Simulation summary

Within r2SCAN+U, CoS2O7 (C2) is found to have a heat of formation of -1.45 eV atom⁻¹.
Within r²SCAN, MgGeTeO6 (#149) is found to have a heat of formation of -1.79 eV atom⁻¹.